Simulation summary

According to hybrid DFT (HSE06), tetragonal Cd3Mn2SeTe4 (I-4m2) (keeping the Cd3Zn2SeTe4 lattice) has a net magnetic moment μ of 1.00 μ_B/atom.

According to PET-MAD-S 1.6 (machine-learned potential), orthorhombic GeTi3C3Sn (Amm2) has a V/N of 16.2 Å3/atom.